## interstitial O near the interface of amorphous Al2O3 on amorphous InGaZnO4, 0.8 Å into the amorphous InGaZnO4 from interface 1, bonded to 1 O at charge +2, bonded to 1 Al + 1 Ga + 1 Zn at charge -2
TASK results
remark: one site in one model; a metastable level in HSE06; the glass itself may hold the carrier; the same calculation in HSE06 missed its lab check
thermodynamic charge-state transition energy (+1/0) measured from the valence band top of amorphous InGaZnO₄: 0.90 eV

## AlN(101̄0) (clean surface), O atom (bonded to C, and to Al of the surface) of intact adsorbed HCOOH, coverage 1.08 per nm²
r2SCAN on r2SCAN+rVV10 geometries results
remark: at best metastable, as a reacted form is lower
ground-state q_Bader(O): -1.35 e
Bader charge on O in the core-hole state, including the charge of the hole: -0.75 e
gain in QTAIM electron population of the adsorbate due to the core hole (exaggerates the charge transfer): 0.30

## zinc-blende AlP (F4̄3m), Si replacing Al (Si_Al), charge +1
HSE06 results
Si self-force constant (same in all directions): 14.7 eV/Å²

## elementary step OBO* + * → BO* + O* on Ru(0001)
harmonic transition-state theory on r2SCAN+rVV10//rev-vdW-DF2 results
remark: the same calculation in rev-vdW-DF2 missed its lab check on barriers
log10 of the forward rate constant in s⁻¹ at 200 °C: 1.3
log10 of the forward rate constant in s⁻¹ at 300 °C: 3.3
log10 of the forward rate constant in s⁻¹ at 400 °C: 4.6
log10 of the reverse rate constant in s⁻¹ at 300 °C, per site at unit coverages: 3.3

## amorphous multicomponent oxide with In, Ga and Zn cations in a mole ratio of 2:1:1, O atom (neighbours Ga at 1.83 Å (which has 4 O), Zn at 2.04 Å (4 O), In at 2.13 Å (5 O), Zn at 2.32 Å (4 O); 2.01 Å from the defect) at an O vacancy (charge +2; the missing O was bonded to 1 In, 1 Ga and 2 Zn; nearest metals Zn at 1.9 Å, In at 2.4 Å, Zn at 2.8 Å, Ga at 2.8 Å and Ga at 3.6 Å)
LAK on r2SCAN geometries results
remark: such values missed their lab check; a learned potential made the glass; includes a lasting rearrangement of the glass; the sign means little, as η is near 1
¹⁷O quadrupole coupling constant (C_Q): 2.32 MHz
quadrupole asymmetry parameter η: 1

## gaseous SiCl3I, name: trichloroiodosilane
binary-encounter-Bethe (BEB) theory on Hartree-Fock orbitals with an ωB97M-V threshold results
remark: not checked against measurements
total electron-impact ionization cross section at 100 eV: 15.4 Å²
total electron-impact ionization cross section at 200 eV: 11.7 Å²
total electron-impact ionization cross section at 500 eV: 6.58 Å²
total electron-impact ionization cross section at 1000 eV: 3.92 Å²

## monoclinic (P21/c) Hf0.5Zr0.5O2 with Y on 6.25% of the cation sites, Ti on 3.12% of the cation sites and compensating vacancies on 1.56% of the O sites, stress-free, one quasi-random Zr15Hf14Y2TiO63 cell
HSE06 results
remark: not checked against measurements
short lattice constant of the pseudocubic cell: 5.164 Å
middle pseudocubic lattice parameter: 5.192 Å
longest pseudocubic lattice constant: 5.315 Å

## Sc-doped layered hexagonal AlN (16.7% of cation sites, layers held flat), clamped to the wurtzite phase's (0001) plane at 0% biaxial strain, one quasi-random Al40Sc8N48 cell
r2SCAN results
remark: not checked against measurements
energy difference from the wurtzite film, E − E_film(wurtzite): 337.5 meV per formula unit

## Cu₃Al (Pmmn), copper-on-aluminum-site plus aluminum monovacancy pair, with the a axis shorter than b
PBEsol + transition-state theory with r2SCAN vibrations results
remark: the same calculation in r2SCAN missed its lab check on diffusion in compounds; its lowest form is Cu vacancy plus 2 × Cu on Al's site; a lower path may exist
log10 Dd ∥ c (defect diffusivity in cm²/s, T = 300 °C): -12.0

## amorphous oxide of In and Zn in the atomic ratio 1:1, O atom (bonded to 1 In and 3 Zn at 1.95 to 2.14 Å), defect-free, quenched sample 2
r2SCAN with semicore states results
remark: such values missed their lab check; a learned potential made the glass
¹⁷O quadrupole coupling constant (C_Q): -1.75 MHz

## amorphous Al₂O₃ with a surface fluorine density of 7.2 nm⁻², Cl atom (bonded to Si, and to Al of the surface) of intact adsorbed SiMe3Cl, coverage 0.90 per nm²
r2SCAN ΔSCF on r2SCAN+rVV10 geometries results
remark: not checked against measurements; one small patch, and a learned potential made the glass; the surface is metastable, as it has a lower form
Cl 2p3/2 binding energy shift relative to Cl bonded to Si in gas-phase trimethylchlorosilane: 1.18 eV
initial-state part of the Cl 2p3/2 shift (relative to Cl bonded to Si in gaseous SiMe3Cl): 2.18 eV
final-state (screening) part of the Cl 2p3/2 shift (relative to Cl bonded to Si in gaseous SiMe3Cl): -1.00 eV

## interstitial O at the coincidence interface of tetragonal MoSi₂(110) with Ti-terminated TiN(111), one solute atom per 0.71 nm², matched at 4:9 surface cells, rotated by 0.1°, TiN strained by 0.9% and 0.6%
PBEsol results
remark: not checked against measurements; an idealized interface, with no sites tried inside the TiN
E_seg at the most stable site, relative to a bulk MoSi₂ interstitial site (negative = bound): -3.66 eV

## B segregant at the N-terminated Mo(110)/TiN(111) coincidence interface, one solute atom per 0.98 nm², matched at 14:13 surface cells, rotated by 0.8°, TiN strained by 0.2% and -2.7%
PBEsol results
remark: the same calculation in r2SCAN missed its lab check; an idealized interface, with no sites tried inside the TiN; the fracture surfaces are metastable
solute-induced change in the work of separation per solute atom in the Rice-Wang model, solute on the Mo side after fracture (negative = embrittling): -1.24 eV

## bond scission in Mo(NH)(CO)4* to give Mo(CO)4* and NH* on a β-Mo2N(001) slab terminated by Mo and N atoms
rev-vdW-DF2 results
remark: this method puts whole depositions too far uphill; a bond is so stretched that an adsorbate may be little more than its pieces; a ligand is bound by another atom than usual
ΔE of reaction with adsorbates at infinite separation: -0.16 eV

## amorphous InGaZnO4 of low density (5.24 g/cm³), O atom (bonded to 2 Ga and 1 Zn; 2.63 Å from the defect) at an O vacancy holding one H (charge -1; as H on metal; the missing O was bonded to 2 Ga and 1 Zn; nearest metals Ga at 1.8 Å, Ga at 1.9 Å, Zn at 2.4 Å, Zn at 3.1 Å and Zn at 3.3 Å)
r2SCAN results
remark: such values missed their lab check; a learned potential made the glass; metals trap two of the electrons, and in HSE06 such forms are almost never as stable as charge +1
¹⁷O quadrupole coupling constant (C_Q): 5.47 MHz
quadrupole asymmetry parameter η: 0.82

## gaseous RuBr2(CO)3⁺, doublet, cation of: dibromotricarbonylruthenium
ωB97X-D3(BJ) results
zero-point energy: 0.766 eV